Simulation summary

Sr2SSe (P4/mmm), -2.25% biaxial strain in the (110) plane, other dimensions held; PET-OMat-S+D3(BJ) (machine-learned potential); ΔE vs. the undeformed cell 12.59 meV per atom; average in-plane stress (tensile positive) -3.391 GPa
inverse perovskite Sr3PbO, -1% (110) biaxial strain; DFT (r2SCAN); ΔE vs. the undeformed cell 1.915 meV per atom; average in-plane stress (tensile positive) -1.116 GPa
Ge1 Li2 Ra1 Se4 (I-42m), +1.6% (001) biaxial strain; PET-MAD-S 1.6 (machine-learned potential); ΔE vs. the undeformed cell 2.105 meV per atom; average in-plane stress (tensile positive) 0.824 GPa
Cd2Zn3S3Se2 (Imm2), +2% biaxial strain in the (010) plane; DFT (r2SCAN); ΔE vs. the undeformed cell 6.528 meV per atom; average in-plane stress (tensile positive) 2.249 GPa
zinc tin diphosphide (P-4m2), ε_biax = +2% in the (001) plane, all other strains zero; vdW-DF3-opt1; ΔE vs. the undeformed cell 8.756 meV per atom; average in-plane stress (tensile positive) 3.013 GPa
ordered Cd0.6Hg0.4S (R3m), -3% strain along the [0001] axis, no transverse cell relaxation; DFT (PBEsol); ΔE vs. the undeformed cell 6.677 meV per atom; uniaxial stress σ (positive in tension) -2.860 GPa
Al4 Ga1 In1 P6 (P3m1), -1% (0001) biaxial strain; MS0; ΔE vs. the undeformed cell 2.462 meV per atom; average in-plane stress (tensile positive) -1.898 GPa
Ag2 Ge1 Hg1 S1 Se3 (Cm), -0.5% (001) biaxial strain; DFT (PBEsol); ΔE vs. the undeformed cell 0.166 meV per atom; average in-plane stress (tensile positive) -0.217 GPa